{"compound": "near-interface V_Si at the polar faces of 4H-SiC under nitrided SiO2", "system": "3.8 Å into the 4H-SiC from interface 2, the C face, (000-1), of 4H-SiC against nitrided SiO2, at a site bonded to 4 C", "method": "HSE06", "remark": "one site in one model; a metastable level; the defect moves or rebonds away from this site; its rebonding leaves an atom further out short of a bond; this method missed its lab check", "vertical charge transition level (charge +1 to 0) above the valence-band maximum of 4H-SiC [eV]": 2.78, "reorganization energy in the final charge state, q = +1 → 0 [eV]": 0.58, "vertical charge transition level (charge 0 to +1) above the valence-band maximum of 4H-SiC [eV]": 1.41, "reorganization energy in the final charge state, q = 0 → +1 [eV]": 0.79, "configuration-coordinate difference ΔQ between the +1 and 0 charge states [amu^½ Å]": 2.5}
{"compound": "interfacial Mg at coincident Cu(001)/TiN(001)", "system": "one solute per 0.83 nm² of interface, lattice-matched at 13:9 surface cells with a 33.7° twist, mismatch strain of 1.5% and 1.5% taken up by TiN", "method": "PBEsol", "remark": "the same calculation in r2SCAN missed its lab check; an idealized interface, with no sites tried inside the TiN", "Rice-Wang change in work of separation per solute atom, solute on the TiN fracture surface (negative if embrittling) [eV]": 1.78}
{"compound": "cubic magnesium oxide", "space_group": "Fm-3m", "system": "Mg primary knock-on atom (PKA), [-1 0.09 0.76] knock-on in a 184-atom cell at 0 K, 6-fold coordinated by O, launched 37° from the vector to a bonded neighbour, initial line of flight passing 0.5 Å from the Mg atom 2.9 Å ahead", "method": "r2SCAN molecular dynamics", "peak displacement of the struck atom (42.8 eV recoil) [Å]": 2.88, "peak displacement of the struck atom (51.4 eV recoil) [Å]": 3.04, "peak displacement of the struck atom (61.6 eV recoil) [Å]": 3.27, "peak displacement of the struck atom (67.5 eV recoil) [Å]": 3.33, "peak displacement of the struck atom (74 eV recoil) [Å]": 3.31}
{"compound": "hydroxylated α-Al2O3(0001) with 15.3 bridging OH/nm²", "system": "reaction O-H* + VO(OiPr)3 → O-VO(OiPr)2* + iPrOH (first ligand exchange), 1.37 nm² slab cell", "method": "RPBE//r2SCAN+rVV10", "remark": "not checked against measurements", "adsorption energy before reaction (negative if bound) [eV]": 0.62, "energy change on going from the separated reactants to the separated products [eV]": 0.46, "reaction energy at the most stable site found, from separated reactants to separated products [eV]": 0.27, "ΔE_rxn from the separated reactants to the adsorbed products, prior to desorption [eV]": 1.38, "E_des (product) [eV]": -0.92}
{"compound": "In-Ga-Zn oxide (amorphous, 5:1:6 metal atomic ratio)", "system": "O atom (bonded to 4 Zn; 3.86 Å from the defect) at an O vacancy (charge 0; the missing O was bonded to 1 In, 1 Ga and 2 Zn; nearest metals Ga at 1.4 Å, Zn at 1.6 Å, Zn at 1.7 Å, In at 2.7 Å and Zn at 3.3 Å)", "method": "HSE06 on r2SCAN geometries", "remark": "such values missed their lab check; a learned potential made the glass; the sign means little, as η is near 1", "oxygen-17 quadrupolar coupling C_Q [MHz]": 1.55}
{"compound": "amorphous InGaZnO4 with a surface OH density of 6.9 nm⁻²", "system": "band of the symmetric Mo-O stretch of O bonded to Ga and Mo (mixed with the Ga-O stretch of O bonded to Ga and Mo; one mode per cell) at the reacting site after the step O-H* + O-MoO2Cl* → (O)2MoO2* + HCl (earlier: MoO2Cl2 binds at O-H and loses Cl as HCl), lateral cell size 1.2 nm²", "method": "rev-vdW-DF2", "remark": "such values missed their lab check in r2SCAN+rVV10; one small patch, and a learned potential made the glass; the product may have lower forms", "wave number (harmonic) [cm^-1]": 798}
{"compound": "O-covered Ir(111) (0.25 ML, fcc sites, 2×2)", "system": "surface Ir atom (bonded to 9 Ir, and to O and C of the adsorbate; 1.3 Å below the adsorbate-free surface's top heavy atom) beside reacted Cr(CO)6 (split into C4CrO4 (on Ir), CO2 (with O from the slab, with no bond to the surface) and CO (on Ir)), 0.98 nm⁻² coverage", "method": "r2SCAN on r2SCAN+rVV10 geometries", "remark": "other products may be lower", "ground-state partial charge on Ir from Bader analysis [e]": 0.14, "net Bader charge of the core-ionized iridium atom, core-hole charge included [e]": -0.03}
{"compound": "otherwise H-covered Si(001)-2×1, with its top three layers of Ge", "system": "reaction B2H6(g) → BH3* + BH3(g) (dissociative adsorption) at the two atoms of one dimer (bare Ge and bare Ge), 2.36 nm² slab cell", "method": "HSE06-D3(BJ)//r2SCAN+rVV10", "remark": "not checked against measurements", "adsorption energy before reaction (negative if bound) [eV]": -0.41, "energy change on going from the separated reactants to the separated products [eV]": 1.04, "reaction energy at the most stable site found, from separated reactants to separated products [eV]": 0.68}
{"compound": "CdTe (F-43m) with Cl on 6.25% of the Te sites (9.0×10²⁰ cm⁻³)", "system": "periodic array of neutral dopants, at the undoped r2SCAN+rVV10 lattice, no spin-orbit coupling", "method": "TASK on r2SCAN geometries", "remark": "not checked against measurements", "number of free electrons donated by each dopant atom": 1}
{"compound": "attack of HF(aq) that breaks the Si–N bond of Si(OH)3-NH2 (a cluster representing silicon nitride)", "system": "extra explicit waters: 2, etchant: 1 M, mechanism: associative", "method": "ωB97M-V/C-PCM//B3LYP-D4", "remark": "this method missed its lab check; ωB97M-V's Si-N barriers are far below those from measured etch rates", "ΔG‡(25 °C, largest rise from reactants or any earlier minimum) [kJ mol⁻¹]": 23.1, "log10 k (Eyring, per bond, k in s⁻¹, 25 °C, 1 M etchant)": 8.7}
{"compound": "interstitial H in amorphous SnO2", "method": "HSE06", "remark": "a learned potential made the glass; not checked against measurements; only 4 of 18 sites gave a value; in r2SCAN it would probably ionise first at some sites; a larger cell would probably lower r2SCAN's barrier at some sites", "standard deviation among sites of the lowest single-hop barrier for hydrogen hopping from a metal to a hydroxyl, charge state -1 [eV]": 0.43}
{"compound": "amorphous Ga-Zn-O with Ga:Zn = 1:2", "system": "Zn atom (bonded to 5 O; 3.93 Å from the defect) at an O vacancy (charge 0; the missing O was bonded to 1 Ga and 2 Zn; nearest metals Ga at 1.5 Å, Zn at 1.5 Å, Zn at 1.9 Å, Ga at 3.0 Å and Zn at 3.3 Å)", "method": "HSE06 on r2SCAN geometries", "remark": "such values missed their lab check; a learned potential made the glass", "⁶⁷Zn quadrupole coupling C_Q (eQV_zz/h) [MHz]": 28.3}